Calculated properties

With r2SCAN, we obtain for Sr5Ga2Sn5 (C2/m, #12) a main component Vzz of the EFG tensor at Ga of 5.28 ×10²¹ V/m², an EFG asymmetry (Ga) of 0.17, a magnitude of CQ(Ga) of 21.8 MHz and a position of the highest-frequency peak in the gallium NQR spectrum of 11.0 MHz.
Calculations on KAcTeSe (R3m, #160) with r2SCAN+rVV10 yield a main component Vzz of the EFG tensor at K of -0.43 ×10²¹ V/m², an EFG asymmetry (K) of 0.00, a magnitude of CQ(K) of 0.624 MHz, a position of the highest-frequency peak in the potassium NQR spectrum of 0.312 MHz, a main component Vzz of the EFG tensor at Ac of 8.02 ×10²¹ V/m² and an EFG asymmetry (Ac) of 0.00.